DFT results

formula; case; theory; remark; result
(101) surface of α-cristobalite SiO2 with a single-silanol density of 4.9 nm⁻²; "etch step (*O)2(*S)SiF + HF(g) → (*O)2SiF2 + *SH (HF breaking the Si-S back bond; S in place of one of the site's O neighbours), 1.63 nm² surface cell"; transition-state theory on HSE06-D3(BJ)//r²SCAN+rVV10 with a ωB97M-V cluster correction; "r2SCAN+rVV10 missed its lab check on barriers; a higher saddle may lie on the way"; "log10 of the rate of crossing the barrier in s⁻¹ (from the gas at 1 Torr, per free site, 250 °C) -7.7; log10 of the rate of crossing the barrier in s⁻¹ (from the gas at 1 Torr, per free site, 600 °C) -3.6; log10 of the rate constant of crossing the barrier in s⁻¹ (from the adsorbed state, 25 °C) -16.2; log10 of the rate constant of crossing the barrier in s⁻¹ (from the adsorbed state, 250 °C) -3.8; log10 of the rate constant of crossing the barrier in s⁻¹ (from the adsorbed state, 600 °C) 2.8"
3C-silicon carbide; vacancy–oxygen defect pair (Vac_Si–O_C), 3C polytype, charge 0, spin 1, about C3v symmetry, nucleus: Si with 4 C at 1.88 to 1.89 Å, 4.65 Å from the atom with the most spin, mean of 3 alike; HSE06; -; "net spin on the atom (in its Voronoi cell) 0.003 electrons; net p spin on the atom (in its PAW sphere) 0.002 electrons; net d spin on the atom (in its PAW sphere) 0.001 electrons"
a Si dangling bond (backed by three N) near the interface of Si3N4 on the polar faces of Al0.25Ga0.75N; 5.1 Å into the amorphous Si3N4 from interface 2, the N face, (000-1), of Al0.25Ga0.75N against Si3N4, total charge 0, reaction: Si• + HF → Si-F + H; LC-ωPBE; "one path at one site in one model; the start was held apart, and is no minimum; the path dips below its start; not checked against measurements"; energy of the initial state relative to the neutral dangling bond alone and HF in the gas -0.07 eV
MoOI* on Si-terminated Mo3Si(110); -; RPBE//rev-vdW-DF2; the same calculation in rev-vdW-DF2 missed its lab check on binding energies; "harmonic free energy of adsorption at 10 Pa (200 °C) -2.49 eV; harmonic free energy of adsorption at 10 Pa (300 °C) -2.19 eV; harmonic free energy of adsorption at 10 Pa (400 °C) -1.90 eV"
the reaction MoO2Cl2* + AlH3* → AlH3Cl* + MoO2Cl* on Mo(110); -; harmonic transition-state theory on r²SCAN+rVV10//rev-vdW-DF2; "the same calculation in rev-vdW-DF2 missed its lab check on barriers; only an estimate, as no saddle converged"; "log10 of the forward rate constant in s⁻¹ (200 °C, per site at unit coverages) -5.7; log10 of the forward rate constant in s⁻¹ (300 °C, per site at unit coverages) -2.5; log10 of the forward rate constant in s⁻¹ (400 °C, per site at unit coverages) -0.4"
CHF3 adsorbed on Rh(111); -; detailed balance with unit sticking on rev-vdW-DF2; this method missed its lab check on binding energies; "log10 of the desorption rate constant in s⁻¹ (200 °C) 13.3; log10 of the desorption rate constant in s⁻¹ (300 °C) 13.5; log10 of the desorption rate constant in s⁻¹ (400 °C) 13.5"
the gas-phase dissociation CrS2 → CrS + S; -; r²SCAN-D4//ωB97X-D3(BJ); not checked against measurements; bond dissociation energy at 0 K 3.76 eV
zinc-blende Ge0.5Si0.5; strontium-on-silicon substitution, chemical potentials referenced to the elemental phases; HSE06; "not converged with the cell's size; not checked against measurements"; "formation energy with Fermi level in mid gap 2.83 eV; most stable charge with Fermi level in mid gap 0.00 e; formation energy with Fermi level at valence band top (charge +1) 2.59 eV; formation energy with Fermi level at valence band top (charge 0) 2.83 eV; formation energy with Fermi level at valence band top (charge -1) 3.46 eV; formation energy with Fermi level at valence band top (charge -2) 4.27 eV"